Computed values

ordered ZrCuSiAs₀.₅P₀.₅ (P4mm) by r2SCAN => mean Bader basin volume (Zr) 13.6 Å³, mean Bader basin volume (Cu) 11.7 Å³, mean Bader basin volume (Si) 18.1 Å³, mean Bader basin volume (As) 20.3 Å³, mean Bader basin volume (P) 18.6 Å³
TiTaO₄ (Pc) by r2SCAN+U shifted to the HSE06 gap => refractive index at 589 nm (along b) 2.28, refractive index at 589 nm (at 30° from a) 2.36, refractive index at 589 nm (at 30° from c) 2.40
RbCeCdSe₃ (Cmcm) by r2SCAN+rVV10 => mean Bader charge (Rb) 0.82 e, mean Bader charge (Ce) 1.80 e, mean Bader charge (Cd) 0.64 e, mean Bader charge (Se) -1.09 e
Rb₃NpO₄(OH)₂·3H₂O (C2/c) by r2SCAN shifted to the HSE06 gap + SOC => onset of direct absorption at 1 per μm 3.86 eV, calculated onset above band gap 0.40 eV, onset of direct absorption at 10 per μm 4.80 eV, direct absorption at 589 nm 0.00 per μm, efficiency of an ideal solar cell 0.5 μm thick by direct absorption 0.3 %